When the (11-20) trigonal Al1 N2 Sc1 surface (space group P3m1, trigonal) (8.3 Å thick film) is calculated with GGA-PBEsol, the VBM depth below vacuum is 4.33 eV.

We ran GGA-PBEsol on hexagonal Hf1 N4 Nb1 Zr2 (space group P-6m2, hexagonal) and found that its a is 3.093 Å and its cell length c is 10.92 Å.